DFT results

Zn2Sn2Sb3P (space group C2) | r²SCAN | r2SCAN λep at a hole doping of 0.1 h⁺/atom: 0.37 | logarithmic average frequency of the Eliashberg function α²F(ω) from r2SCAN with 0.1 doped holes per atom: 10.8 meV | r2SCAN superconducting transition temperature from anisotropic theory with 0.1 holes per atom: 0.3 K | superconducting critical temperature Tc at a hole concentration of 0.1 per atom in r2SCAN: 0.3 K
Ba3Fe2O6 (space group I4/mmm) | r2SCAN with the gap of HSE06, with independent particles | extinction coefficient κ of the film at a wavelength of 248 nm: 1.18 | optical constant n of the film at a wavelength of 248 nm: 1.94
ilmenite-type MnSnO3 (space group R-3) | Boltzmann equation in r2SCAN+U (remark: without scattering by spins) | κL,max/κL,min at 300 K from the r²SCAN+U phonon BTE: 1.34 | lattice thermal conductivity along the least conductive direction at 300 K (r2SCAN+U): 6.98 W/m-K | κl,avg (300 K, phonon BTE, r2SCAN+U): 8.56 W/m-K
SbSiTe3 (space group R-3) | HSE06+D3 (remark: relaxed again to a volume 8% smaller than its try's) | frequency of the highest optical mode at Γ calculated with the HSE06 hybrid functional, neglecting LO–TO splitting: 522 cm⁻¹ | strongest IR line intensity normalized to the sum of all IR intensities, calculated with HSE06: 48 % | IR intensity of the strongest mode (HSE06): 1070 km/mol per formula unit | volume-normalized sum of all IR mode intensities calculated with HSE06: 15.01 km/mol per Å³ | position of the strongest IR peak (HSE06): 90 cm⁻¹
Y3CuSiS7 (space group P63), element: S, site: S3 | BSE on r2SCAN | redshift of the first sulfur K-edge peak from the conduction band onset by the Bethe-Salpeter equation: -1.8 eV | linear dichroism at the S 1s absorption edge: 0.04 Mb
Ba3Sc2F12 (space group Immm) | HSE06, on the structure from r2SCAN | electronic contribution to the relative permittivity at the HSE06 level: 2.18
zinc telluride (space group F-43m) | r²SCAN | calculated Kane parameter Ep for the transition across the lowest direct bandgap: 15.00 eV
Hg4ZnSe5 (space group R3m) | r2SCAN+rVV10 | volume: 28 Å³/atom
SrCa2Mg (space group Cmcm) | r²SCAN | ρ_calc: 1.92 g/cm³ | energy above the lowest-energy combination of other phases: 47 meV per atom | cohesive energy (E_coh): 1.92 eV atom⁻¹ | DOS at the Fermi level: 0.90 per eV per atom
Zn3Al2Te6 (space group R3) | r²SCAN | ρ_calc: 5.04 g/cm³ | energy above the lowest-energy combination of other phases: 18 meV per atom | cohesive energy (E_coh): 2.85 eV atom⁻¹
alpha-TiAu | the Boltzmann equation for a metal (r2SCAN, scaled by Ziman's formula, with PBEsol's spin-orbit correction) | electron-phonon resistivity at 77 K in the Ziman approximation: 2.82 μΩ·cm
CdIn3AsTe4 (space group P1), (010) surface | r²SCAN | surface energy γ: 0.4 J/m2
BaAg6Ge2 (space group P4/mmm) | r2SCAN+rVV10, from the Fermi surface | mean plasma energy ħω_p: 5.10 eV
Ag2MgSnSe2S2 (space group C2) | r2SCAN+rVV10 | volume: 25 Å³/atom
ScHf3N (space group Pmn21) | r²SCAN | shear modulus: 68 GPa | Young's modulus of elasticity: 173 GPa
CdSbSe2Cl (space group Pnma) | r2SCAN+rVV10 | total magnetic moment per atom: 0.0 μB/atom
Sr2Ru3O10 (space group C2) | Boltzmann equation in the hybrid HSE06 (remark: without scattering by spins, k-mesh untested) | maximum-to-minimum directional phonon thermal conductivity ratio at 300 K from HSE06: 2.45 | HSE06 lattice thermal conductivity along the least conductive direction at 300 K: 1.40 W/m-K | mean phonon thermal conductivity at 300 K from Boltzmann transport with the HSE06 hybrid functional: 2.66 W/m-K
NdAgAs2 (space group P4/nmm) | Meep, on r2SCAN | contrast of the reticle's dense line/space pattern: 94.0 % | mask ΔBF between two pitches: 8.6 nm
niobia(100) slab (space group Cmmm) | r²SCAN | surface energy γ: 0.7 J/m2
NaZr2AsTe2 (space group R-3m) | r²SCAN | calculated VBM–CBM gap: 0.0 eV
SrLa2O4 (space group Pnma) | Meep, on r2SCAN with the gap of HSE06 | wire-grid polarisation extinction ratio for 193 nm light: 14.9 dB | WGP transmittance at 193 nm: 35 %
Zr2Be2Tl (space group Cmmm) | r2SCAN, harmonic | lowest zone-centre optical mode frequency calculated with r2SCAN (negative if imaginary): 95 cm⁻¹ | r2SCAN wavenumber of the highest optical mode at Γ excluding the non-analytical term: 650 cm⁻¹ | lowest r2SCAN vibrational frequency among modes that double the unit cell (negative for an imaginary mode): 61 cm⁻¹ | r2SCAN most negative phonon frequency (0 if no imaginary modes): 0 cm⁻¹ | highest r2SCAN phonon frequency: 658 cm⁻¹ | centre of gravity of the r²SCAN vibrational density of states: 275 cm⁻¹
Tl2Hg3Se4 (space group C2/c) | DEVSIM, from AMSET on HSE06's bands | Ion (n-type FET): 578 μA/μm
LuBiS3 (space group Pnma) | HSE | calculated VBM–CBM gap: 2.4 eV
AlGeO2 (space group R-3m) | r²SCAN | volume: 11 Å³/atom
cadmium diphosphide (space group Pna21) | r2SCAN with independent particles and HSE06's gap, where absorption reaches 1 per μm (remark: by direct transitions alone, 0.36 eV above the indirect gap) | photon energy at which the absorption coefficient reaches 1 μm⁻¹: 2.48 eV
ZrSnO4 (space group Cmmm), temperature: 300, carriers: electrons, doping: 19 | r²SCAN | longitudinal elastic constant cl (input to AMSET): 340 GPa
TaMo3 (space group Fm-3m) | r²SCAN | shear modulus: 110 GPa | Young's modulus of elasticity: 288 GPa
Pb3Cu6ZnFe2S12 (space group I-4) | Boltzmann equation in r2SCAN | mean relative spectral width of the phonon modes at 300 K from Boltzmann transport theory at the r²SCAN level: 3.12 %
CuAu-type silver indium disulfide | phonons at Γ and the response to a field (r2SCAN) | DC dielectric constant specified in the AMSET settings: 9.8 | effective polar optical phonon energy ħω_po: 34 meV
In4SnSb2Se (space group I-42m) | r2SCAN+rVV10 | volume: 34 Å³/atom
Mg3CdO4 (space group Pmn21) | HSE | ΔHf: -2.3 eV atom⁻¹